Calculated properties

| Compound | System | Method | Remark | Result |
|---|---|---|---|---|
| tetragonal (P4mm) BaTiO₃(001) sandwiched between short-circuited Pd(001) electrodes | 17 cation planes thick, ending in TiO2, fcc Pd strained to fit the film, abrupt single-domain model, at the interface that the polarization points toward | r2SCAN+rVV10 | not checked against measurements | density of atomic contacts across the interface between film-side O and electrode-side Pd 12.7 per nm²; minimum distance between O in the film and Pd in the electrode 2.14 angstrom; mean contact distance between the film's oxygen and the electrode's palladium atoms 2.14 angstrom; density of atomic contacts across the interface between film-side Ti and electrode-side Pd 25.4 per nm²; minimum distance between Ti in the film and Pd in the electrode 2.85 angstrom; mean contact distance between the film's titanium and the electrode's palladium atoms 2.85 angstrom |
| tetragonal (P4mm) KNbO₃(001) sandwiched between short-circuited Pd(001) electrodes | 16 cation planes thick, ending in NbO2 below and KO above, fcc Pd strained to fit the film, abrupt single-domain model, polarized toward the top interface, at the interface that the polarization points toward | r2SCAN+rVV10 | not checked against measurements | density of atomic contacts across the interface between film-side O and electrode-side Pd 6.3 per nm²; minimum distance between O in the film and Pd in the electrode 2.31 angstrom; mean contact distance between the film's oxygen and the electrode's palladium atoms 2.31 angstrom; density of atomic contacts across the interface between film-side K and electrode-side Pd 31.7 per nm²; minimum distance between K in the film and Pd in the electrode 2.77 angstrom; mean contact distance between the film's potassium and the electrode's palladium atoms 3.50 angstrom |